Computed values

conversion of adsorbed Co(CH2CHCH2) and adsorbed oxygen into adsorbed Co(CH2CHCH) and adsorbed OH on Co(0001) / rev-vdW-DF2 (remark: this method puts whole depositions too far uphill) / ΔE_rxn (species adsorbed separately): 0.17 eV